DFT results

compound, space group, functional, result
Y₃BiS₆, P2₁/m, r²SCAN, m_h* (9° from c) 1.1 m₀; m_h* along b 1.7 m₀; hole effective mass at 9° from the a* axis 3.5 m₀
Na₂NiPuO₆, P2₁/c, r2SCAN+U, hole effective mass perpendicular to the bc plane 1.6 m₀; m_h* along b 1.9 m₀; hole eff. mass (c direction) 2.4 m₀
NaScTe₂, R-3m, r2SCAN+rVV10, hole effective mass in the ab plane 0.29 m₀; hole eff. mass (c direction) 3.1 m₀
CaZn3(CO3)4, R32, r²SCAN, hole effective mass in the ab plane 2.7 m₀; hole eff. mass (c direction) 6.8 m₀
K₃IO₅, P4/nmm, r²SCAN, hole effective mass in the ab plane 3.3 m₀
C₁₂H₈Br₂O₂S, C2/c, r2SCAN+rVV10, m_h* along b 1.6 m₀; hole mass 29° off [101] 14 m₀
NdAsO4, P21/c, r²SCAN, m_h* along b 3.2 m₀; hole mass 10° off [101] 11 m₀; hole mass 5° off [10−1] 12 m₀
Rb3Na2ReO6, C2/m, r²SCAN, hole mass 2° off [101] 2.3 m₀; m_h* along b 24 m₀
Tl₂U₂Se₅, Cmce, r2SCAN+rVV10, "hole eff. mass (c direction) 3.2 m₀; m*_h,a 3.7 m₀; m_h* along b 4.0 m₀"
Tl₂SeBr₂Cl₄, I4/m, r2SCAN+rVV10, hole effective mass in the ab plane 2.0 m₀; hole eff. mass (c direction) 1.8 m₀
RbZnNiCl₆, C2, r2SCAN+U+rVV10, "m*_h,a 5.1 m₀"
C26H14Cl2N2O4, P-1, r2SCAN+rVV10, effective hole mass at 4 degrees from the direction perpendicular to the a–c plane 1.7 m₀; hole effective mass at 5° from the a* axis 4.8 m₀; m_h* (4° from c) 8.6 m₀
K5InO4, Pmmn, r²SCAN, "hole eff. mass (c direction) 12 m₀; m_h* along b 18 m₀; m*_h,a 19 m₀"
CoCl₂·6H₂O, C2/m, r2SCAN+U+rVV10, m_h* along b 9.6 m₀; hole effective mass at 13° from the a* axis 48 m₀
Gd₃BiRu₄O₁₄, R-3m, r²SCAN, hole effective mass in the ab plane 5.8 m₀; hole eff. mass (c direction) 4.5 m₀
Mg₂H₃F, Cmcm, r²SCAN, "m_h* along b 0.88 m₀; m*_h,a 1.9 m₀; hole eff. mass (c direction) 2.5 m₀"